Computed values

| crystal | system | functional | remark | E(triplet) − E(singlet) [eV] |
|---|---|---|---|---|
| freestanding (010)-oriented HfO2 thin film 6 cation layers thick, cut from the ferroelectric orthorhombic Pca2_1 phase | polar axis c, bare | r²SCAN+rVV10 | not checked against measurements; rough | 4.9 |
| freestanding (001)-oriented Hf0.5Zr0.5O2 thin film 6 cation layers thick, cut from the ferroelectric orthorhombic Pca2_1 phase | polar axis c, Hf and Zr in alternate planes, with 1 × (O added as a peroxide) on each face per 26 Å² cell, faces named by its polarization as cut | r²SCAN+rVV10 | not checked against measurements; the film left that phase as it relaxed, and what it became depends on the search; rough | 3.9 |
| isolated slab with 6 metal-atom layers built from bulk antipolar Pbca ZrO2 in the (100) orientation | indexed on a 10.1 × 5.3 × 5.1 Å cell, with 1 × (O added as a peroxide) on each face per 27 Å² cell | r²SCAN+rVV10 | not checked against measurements; rough | 3.9 |